DFT results

Crystal & Symmetry & Theory & Highest polar longitudinal frequency [cm-1] \\
\hline
Ba$_{5}$Re$_{3}$O$_{15}$Cl & P6$_{3}$cm, No. 185 & r²SCAN & 942 \\